First-principles data

Formula  Case  Theory  Remark  Ionization energy [eV]
BiOI  sheet  PBE0@PBE  -  7.22
tungsten diselenide  nanosheet  HSEsol  -  5.60
Hf2Zr3S10  sheet  HSE06@PBE  -  7.00
SnSrF2I2  nanosheet  DFT-LDA  doubtful  6.31
NbSeI2  nanosheet  GGA-PBE  -  5.18
BiSbSe3  nanosheet  HSEsol  doubtful  6.24
SnGeSeTe  nanosheet, -0.8% uniaxial strain along the shortest lattice vector  HSE06@PBE  doubtful  4.00
Ga6Te3Se2S  nanosheet, ε_biax = +1% in plane  DFT-LDA  doubtful  5.76
Bi2PbTe4  nanosheet  DFT-LDA  -  5.48
cadmium iodide  nanosheet  PBEsol+D3  -  6.17
germanium selenide  nanosheet  GGA-PBE  -  4.90
antimony phosphide  nanosheet, ε_biax = +3% in plane  GGA-PBE  doubtful  4.50
PtZrS4  nanosheet, in-plane uniaxial ε = -1%, ⊥ shortest lattice translation  GGA-PBE  -  6.02
SnSSe  sheet  HSE06@PBE  doubtful  6.44
aluminum nitride  nanosheet, ε_biax = +1.6% in plane  r2SCAN+rVV10  -  5.56
SnGeBi4Te8  sheet  GGA-PBEsol  doubtful  5.09